Calculated properties

ordered Ba0.5Ca0.5HfO3 [I-42m, #121], under 3 GPa pressure | SevenNet-0+D3(BJ) (machine-learned potential) | volume 13.5 A^3/atom
Co2NiSi6 [P-3m1] | PBE | mean density of states in a window of roughly ±0.2 eV centred on EF 0.242 states/eV per atom
ordered In0.5Ga0.25Al0.25N [I-42m, #121] | HSE06@PBE | calculated Eg 1.66 eV
ordered In0.5Ga0.5AlO3 [Cm, #8] | LDA | a-axis length 11.36 Å | lattice parameter b 2.984 Å | unit-cell edge length c 6.178 Å | ρ 5.497 g/cm3 | average distance from each atom to its closest neighbor 1.869 Å | lattice parameter β (conventional cell) 105.2 degrees
LiSnBi [F-43m, #216] | PBEsol | E_f -0.09 eV atom⁻¹
Na2TaNbO6 [R3] | HSE06@PBE | calculated minimum vertical band gap 4.704 eV
WNi [P4/mmm, #123], biaxially strained by -0.8% in the (001) plane | r2SCAN (remark: without LO-TO splitting) | highest optical phonon frequency at Γ 231 cm-1
Hg4SSe2Te [P3m1] | Stillinger-Weber (force field) | B0 51 GPa
tetragonal bismuthyl chloride | LDA | calculated minimum vertical band gap 2.676 eV [observed: smallest direct gap 3.5 eV (298 K, optical absorption)]
PbSrRu2O6 [Fm-3m, #225] | SCAN | calculated Eg 0.00 eV
TiSiC2 [P3m1, #156], uniaxial [11-20] strain of -2.4%, laterally clamped | PET-OMat-S+D3(BJ) (machine-learned potential) | strain energy per atom 7.356 meV per atom | uniaxial stress (+ tensile, − compressive) -8.640 GPa
Na6CSe [P-6m2] | PBEsol | a-axis length 4.868 Å | unit-cell edge length c 8.750 Å | ρ 2.116 g/cm3 | average distance from each atom to its closest neighbor 2.660 Å